zincblende gallium arsenide in F-43m, (Ga_As–N_As) defect complex, charge 0, spin 1, about Cs symmetry, nucleus: As with 4 Ga at 2.45 to 2.52 Å, 3.91 Å from the atom with the most spin, mean of 2 alike / r2SCAN on HSE06 geometries (remark: the ground state is unsure; the isotropic part lacks core polarization; in a test radical the isotropic part was over 25% off the all-electron value) / isotropic ⁷⁵As hyperfine coupling a 22.5 MHz / axial ⁷⁵As hyperfine coupling b (A∥ = a + 2b) 10.6 MHz